First-principles data

When KBC in P6̄m2, hexagonal is calculated with r2SCAN, the formation enthalpy is 0.12 eV per atom.
We ran HSE06 on Sr₃CaSO₃ in Amm2, orthorhombic (remark: doubtful: it includes the strain energy of another functional's geometry) and found that its formation enthalpy is -2.55 eV per atom.
When InSnIBr₂ in C2/m, monoclinic is calculated with LDA (remark: doubtful: it includes the strain energy of another functional's geometry), the formation enthalpy is -0.82 eV per atom.
When FeCo4Pd in P3m1 is calculated with SevenNet-l3i5 (machine-learned potential), the formation enthalpy is 0.09 eV per atom.